According to r2SCAN+rVV10 shifted to the HSE06 gap, KH<sub>2</sub>S<sub>4</sub> (space group P1) has a calculated onset energy in excess of the band gap E<sub>g</sub> of 0.10 eV, a direct absorption onset at α = 10 μm⁻¹ of 2.85 eV, an α<sub>direct</sub> at λ = 589 nm of 0.00 per μm and a theoretical maximum power conversion efficiency of a 0.5 μm thick solar cell from direct absorption of 7.7 %.

According to r2SCAN+rVV10 shifted to the HSE06 gap, GaAtCl (space group C2/m) has a calculated onset energy in excess of the band gap E<sub>g</sub> of 0.04 eV, a direct absorption onset at α = 10 μm⁻¹ of 3.41 eV, an α<sub>direct</sub> at λ = 589 nm of 0.00 per μm and a theoretical maximum power conversion efficiency of a 0.5 μm thick solar cell from direct absorption of 11.8 %.